K2CdUS4 (potassium cadmium uranium sulfide) in P2/m; r2SCAN+rVV10 shifted to the HSE06 gap; calculated absorption onset relative to the band gap 0.30 eV; photon energy at which the direct absorption coefficient reaches 10 μm⁻¹ 3.17 eV; 589 nm absorption coefficient due to k-conserving transitions 0.00 per μm; theoretical maximum power conversion efficiency of a 0.5 μm thick solar cell from direct absorption 6.1 %
EuPdF6 in R-3; r2SCAN shifted to the HSE06 gap; calculated absorption onset relative to the band gap 0.06 eV; photon energy at which the direct absorption coefficient reaches 10 μm⁻¹ 2.34 eV; 589 nm absorption coefficient due to k-conserving transitions 0.00 per μm; theoretical maximum power conversion efficiency of a 0.5 μm thick solar cell from direct absorption 15.2 %
Sr6ZnRu2O12 in C2/m; r2SCAN shifted to the HSE06 gap; calculated absorption onset relative to the band gap 0.09 eV; photon energy at which the direct absorption coefficient reaches 10 μm⁻¹ 2.71 eV; 589 nm absorption coefficient due to k-conserving transitions 0.00 per μm; theoretical maximum power conversion efficiency of a 0.5 μm thick solar cell from direct absorption 10.4 %
Cs4HgSb2 (cesium mercury antimonide) in R-3m; r2SCAN+rVV10 shifted to the HSE06 gap; calculated absorption onset relative to the band gap 0.51 eV; photon energy at which the direct absorption coefficient reaches 10 μm⁻¹ 2.25 eV; 589 nm absorption coefficient due to k-conserving transitions 2.6 per μm; theoretical maximum power conversion efficiency of a 0.5 μm thick solar cell from direct absorption 16.8 %
Rb3CoRh2Se6 in C2/m; r2SCAN shifted to the HSE06 gap; calculated absorption onset relative to the band gap 0.10 eV; photon energy at which the direct absorption coefficient reaches 10 μm⁻¹ 2.13 eV; 589 nm absorption coefficient due to k-conserving transitions 8.3 per μm; theoretical maximum power conversion efficiency of a 0.5 μm thick solar cell from direct absorption 23.7 %
K7NbAs4 (potassium niobium arsenide) in Pmn21; r2SCAN+rVV10 shifted to the HSE06 gap; calculated absorption onset relative to the band gap 0.05 eV; photon energy at which the direct absorption coefficient reaches 10 μm⁻¹ 2.03 eV; 589 nm absorption coefficient due to k-conserving transitions 18 per μm; theoretical maximum power conversion efficiency of a 0.5 μm thick solar cell from direct absorption 23.2 %
RbZnRuBr6 in P312; r2SCAN+rVV10 shifted to the HSE06 gap; calculated absorption onset relative to the band gap 0.11 eV; photon energy at which the direct absorption coefficient reaches 10 μm⁻¹ 3.31 eV; 589 nm absorption coefficient due to k-conserving transitions 9.2 per μm; theoretical maximum power conversion efficiency of a 0.5 μm thick solar cell from direct absorption 14.3 %
BeZnSn2As4 (beryllium zinc tin arsenide) in I-42m; r2SCAN shifted to the HSE06 gap; calculated absorption onset relative to the band gap 0.20 eV; photon energy at which the direct absorption coefficient reaches 10 μm⁻¹ 2.10 eV; 589 nm absorption coefficient due to k-conserving transitions 10 per μm; theoretical maximum power conversion efficiency of a 0.5 μm thick solar cell from direct absorption 22.3 %